First-principles data

HSE06-D3(BJ)//r²SCAN+rVV10 gives the etch step (*Ge)2GeI2 + I2(g) → (*Ge)GeI3 + *GeI (I2 breaking the Ge-Ge back bond; once the site has reacted with 1 HI) on Ge(111) with a full layer of H, one on each top Ge atom (periodic surface cell, 1.25 nm² in area) (remark: not checked against measurements) a reactant adsorption energy before reaction (negative means binding) of -0.78 eV. HSE06-D3(BJ)//r²SCAN+rVV10 with a ωB97M-V cluster correction gives the reaction N-H* + TiBr4 → N-TiBr3* + HBr (first ligand exchange) on β-Si3N4(0001) functionalized with 6.0 NH2 and 6.0 NH per square nanometer (simulation box cross-sectional area: 1.50 nm2) (remark: not checked against measurements) an E_ads before reaction (negative = bound) of -1.07 eV, a ΔE_rxn (separated reactants → separated products) of -0.27 eV, a ΔE (separated reactants → adsorbed products, before desorption) of -0.35 eV and an energy cost of releasing the product molecule from the surface into the gas phase of 0.08 eV. r²SCAN+rVV10 gives the etch step (*CH2)2(*O)SiF + H(g) → (*CH2)2SiF• + *OH (H• breaking the Si-O back bond, from the O side; CH2 in place of two of the site's O neighbours) on (101) surface of α-cristobalite SiO2 with a single-silanol density of 4.9 nm⁻² (simulation box with 1.63 nm² in-plane area) (remark: not checked against measurements) an E_ads of the reactant (negative if bound) of -0.09 eV, a product energy minus the sum of the isolated reactant energies of 1.06 eV and a reaction energy ΔE at the best site identified (product minus isolated reactants) of 0.83 eV. rev-vdW-DF2//r²SCAN+rVV10 predicts that the etch step (*Si)(*SiH)2Si• + CHF3(g) → (*Si)(*SiH)2SiF + CHF2(g) (the dangling bond taking F from CHF3) on Si(110), with one H on each top Si atom (1.25 nm² cell) (remark: not checked against measurements) has an E_ads of the reactant (negative if bound) of -0.17 eV, a ΔE (separated reactants → separated products) of -0.28 eV, an energy of the adsorbed products relative to the separated reactants of -0.41 eV and an energy required to desorb the volatile reaction product of 0.13 eV. r²SCAN+rVV10 gives the reaction Ti(OiPr)4 → Ti(OiPr)3* + OiPr* (dissociative adsorption) on bare α-Al2O3(0001) (simulation box cross-sectional area: 1.37 nm2) (remark: not checked against measurements) an E_ads before reaction (negative = bound) of -5.62 eV, an E_rxn of the product vs. separated reactants of -5.80 eV and a ΔE_rxn relative to the separated reactants, best site found of -5.91 eV.